Simulation summary

When ScFe2Si2 (space group No. 139) is calculated with r²SCAN+SOC, the spin magnetization is 0.79 T.
When RbMg4Mn6O15 (space group No. 229) is calculated with r²SCAN+SOC, the spin magnetization is 0.86 T.